| formula | space group | method | calculated band gap [eV] |
|---|---|---|---|
| Cu$_3$Fe$_4$V$_6$O$_{24}$ | P1, No. 1 | HSE06 hybrid DFT | 3.27 |
| Rb2Ga3 | I4/mmm | HSE06 hybrid DFT | 0.50 |
| CsRbNaCl$_3$ | P2$_1$/m, No. 11 | HSE06 hybrid DFT | 5.99 |
| Ca$_2$Ag$_3$RuO$_6$ | C2/m, No. 12 | GW (G0W0 from r2SCAN) | 1.62 |
| KLiMn(CO$_3$)(PO$_4$) | P2$_1$, No. 4 | r2SCAN+U | 2.03 |
| Ba$_2$CaUO$_6$ | P2$_1$/c, No. 14 | HSE06 hybrid DFT | 4.13 |
| AgPdP2O7 | C2 | r2SCAN meta-GGA | 0.26 |
| Cs$_2$YbBr$_4$ | I4/mmm, No. 139 | HSE06 hybrid DFT | 2.86 |
| Sc2MgHfP4 | P2/m | HSE06 hybrid DFT | 0.00 |
| C14H15FO3S | P-1 | HSE06 hybrid DFT | 4.36 |
| Rb$_2$Sn$_2$Ge$_2$O$_7$ | P$\bar{3}$m1, No. 164 | HSE06 hybrid DFT | 3.49 |
| C$_8$H$_8$N$_2$ | P2$_1$2$_1$2$_1$, No. 19 | HSE06 hybrid DFT | 3.85 |